Compound & Symmetry & Method & Result \\
\hline
monoclinic ScSi(SH)S$_{3}$ & Cm & r²SCAN+rVV10 & volume 21 Å³/atom \\
orthorhombic CsV$_{2}$F$_{6}$ (cesium vanadium fluoride) & Imma & PBE+U & volume 17 Å³/atom \\
AuBa2N & Pbcm & r²SCAN+rVV10 & volume 26 Å³/atom \\
hexagonal Tc$_{3}$Pd intermetallic & P6$_{3}$/mmc & r2SCAN & volume 14 Å³/atom \\
β-ZnC$_{2}$O$_{4}$ & - & DD-r²SCANH with spin-orbit coupling & excess of the least direct gap over the band gap by DD-r2SCANH 0.00 eV \\
hexagonal BaGa$_{2}$O$_{4}$ (barium gallium oxide) & P6$_{3}$22 & r2SCAN & volume 16 Å³/atom \\
tetragonal ZnMnF$_{4}$ (zinc manganese fluoride) & I4$_{1}$md & r²SCAN+U+rVV10 & largest altermagnetic splitting 0.24 eV; mean altermagnetic splitting 0.065 eV; lead of the best altermagnetic order over the best other 4.2 meV per magnetic atom \\
alpha-UO$_{3}$ & P$\bar{3}$m1 & r²SCAN+rVV10 & net magnetic moment 0.0 μB/atom \\